First-principles data

Formula; Case; Functional; Remark; Transition level above valence band of monolayer WSe2 (+2/+1) [eV]
O vacancy in the near-interface region of amorphous HfO2 on a single WSe2 layer; interface 2, depth 4.2 Å into a-HfO2, 3 hafnium neighbors; TASK; "one site in one model; one charge is only metastable; a nearby site is lower; a lower state of another sort isn't counted; a lower structure may be missing; the same calculation in HSE06 missed its lab check"; 1.53